crystal & system & functional & remark & result \\
\hline
a shorted capacitor of polar (Pca21) Hf0.5Zr0.5O2 (001) between Ti-ended TiN(111) electrodes & 8 cation planes thick, ordered alloy, rock-salt TiN strained to fit the film, single domain, polarization counted from cubic fluorite, with Ge in place of all the outermost cations at its top interface, at the bottom electrode & LDA on r2SCAN+rVV10 geometries & the same calculation in r2SCAN+rVV10 missed its lab check; an interface reacted; includes any change in the interface's bonding & change in electron barrier height on polarisation reversal (pointing away from the electrode minus towards it) 0.48 eV \\
ferroelectric Pca2_1 Hf0.5Zr0.5O2(001) film sandwiched between W(110) electrodes under short-circuit conditions & 8 cation planes thick, ordered alloy, bcc W strained to fit the film, single domain, polarization counted from cubic fluorite, with Ge in place of all the outermost cations at its top interface, at the top electrode & LDA on r2SCAN+rVV10 geometries & the same calculation in r2SCAN+rVV10 missed its lab check; an interface reacted; includes any change in the interface's bonding & change in electron barrier height on polarisation reversal (pointing away from the electrode minus towards it) 1.21 eV \\
a shorted capacitor of polar (Pca21) Hf0.5Zr0.5O2 (001) between Mo(110) electrodes & 8 cation planes thick, ordered alloy, bcc Mo strained to fit the film, abrupt single-domain model, polarization counted from cubic fluorite, with Ti in place of all the outermost cations at its top interface, at the bottom electrode & LDA on r2SCAN+rVV10 geometries & the same calculation in r2SCAN+rVV10 missed its lab check; includes any change in the interface's bonding & change in electron barrier height on polarisation reversal (pointing away from the electrode minus towards it) 0.03 eV \\
shorted capacitor of polar (Pca21) Hf0.5Zr0.5O2 (001) on Ti-ended TiN(111) and under Ta-ended TaN(111) & 8 cation planes thick, ordered alloy, rock-salt TiN and rock-salt TaN strained to fit the film, abrupt single-domain model, polarization counted from cubic fluorite, at the bottom electrode & r2SCAN+rVV10 & this method missed its lab check; an electrode reconstructed; includes any change in the interface's bonding & change in electron barrier height on polarisation reversal (pointing away from the electrode minus towards it) 0.67 eV; effective charge-screening length l_eff 0.054 Å \\
wurtzite-phase Al0.67Sc0.33N(0001) layer between two molybdenum (110) contacts held at the same potential & 8 cation planes thick, ordered alloy with zigzag chains of the rarer cation, bcc Mo strained to fit the film, abrupt single-domain model, with 1/3 H added for each outermost cation at its top interface, at the bottom electrode & PBEsol with a finer k-mesh on r2SCAN+rVV10 geometries & the same calculation in r2SCAN+rVV10 missed its lab check; includes any change in the interface's bonding & change in electron barrier height on polarisation reversal (pointing away from the electrode minus towards it) -0.28 eV \\
Rh(111)/Pca2_1-Hf0.5Zr0.5O2(111)/Rh(111) junction in short circuit & 6 cation planes thick, ordered alloy, fcc Rh strained to fit the film, abrupt single-domain model, polarization counted from cubic fluorite, with 1/2 O removed for each outermost cation at its top interface, at the bottom electrode & TASK on r2SCAN+rVV10 geometries & the same calculation in r2SCAN+rVV10 missed its lab check; includes any change in the interface's bonding & change in electron barrier height on polarisation reversal (pointing away from the electrode minus towards it) -0.16 eV \\
a shorted capacitor of polar (Pca21) HfO2 (111) between Ru(0001) electrodes & 6 cation planes thick, hcp Ru strained to fit the film, abrupt single-domain model, polarization counted from cubic fluorite, with 1/2 H added for each outermost cation at its top interface, at the top electrode & TASK on r2SCAN+rVV10 geometries & the same calculation in r2SCAN+rVV10 missed its lab check; includes any change in the interface's bonding & change in electron barrier height on polarisation reversal (pointing away from the electrode minus towards it) 0.08 eV \\
Pt(111)/Pca2_1-Hf0.5Zr0.5O2(111)/Pt(111) junction in short circuit & 6 cation planes thick, ordered alloy, fcc Pt strained to fit the film, abrupt single-domain model, polarization counted from cubic fluorite, with 1 O removed for each outermost cation at its top interface, at the bottom electrode & PBEsol on r2SCAN+rVV10 geometries & the same calculation in r2SCAN+rVV10 missed its lab check; an electrode reconstructed; includes any change in the interface's bonding & change in electron barrier height on polarisation reversal (pointing away from the electrode minus towards it) -0.17 eV \\
a shorted capacitor of polar (Pca21) Hf0.5Zr0.5O2 (001) between O-ended IrO2(100) electrodes & 8 cation planes thick, ordered alloy, rutile IrO2 strained to fit the film, abrupt single-domain model, polarization counted from cubic fluorite, with 1 O added for each outermost cation at its top interface, at the bottom electrode & PBEsol with a finer k-mesh on r2SCAN+rVV10 geometries & the same calculation in r2SCAN+rVV10 missed its lab check; carriers spilled into the film in r2SCAN+rVV10, so barriers and fields reflect a pinned band edge, not the interface; includes any change in the interface's bonding & change in electron barrier height on polarisation reversal (pointing away from the electrode minus towards it) 1.72 eV \\